Calculated properties

gallium nitride, beryllium-lithium pair (Be_{i}–Li_{Ga}), charge +1, spin 1/2, about Cs symmetry, nucleus: Ga with 4 N at 1.89 to 2.03 Å and 1 Li at 2.28 Å, 2.03 Å from the atom with the most spin / HSE06 / ⁶⁹Ga quadrupole coupling constant: 37.0 MHz / asymmetry parameter of the electric-field-gradient (EFG) tensor: 0.78 / Voronoi atomic spin population ρ: 0.000 electrons / s-projected spin magnetization within the atom's PAW sphere: -0.005 electrons / p-orbital spin population in the atom's PAW sphere: -0.004 electrons / d-projected spin magnetization within the atom's PAW sphere: 0.009 electrons
β-gallium oxide, lithium-zinc pair (Li_{i}–Zn_{Ga}), charge +1, spin 1/2, on the Ga site with 4 O at a mean 1.84 Å, about C1 symmetry, nucleus: Ga with 4 O at 1.82 to 1.89 Å, 3.24 Å from the atom with the most spin / PBEsol on HSE06 geometries / ⁶⁹Ga quadrupole coupling constant: 23.1 MHz / Voronoi atomic spin population ρ: -0.001 electrons